First-principles data

## monoclinic HfO2, interstitial N atom (N(i)), net spin 0 μB at charge +3 and 1 μB at charge +2
r2SCAN results
remark: a lower electronic state was found; the host also self-traps holes; such barriers missed their lab check, and real ones can be far lower
classical capture barrier from the configuration-coordinate curves (hole capture at charge +2): 0.17 eV
Marcus capture barrier (hole capture at charge +2): 0.17 eV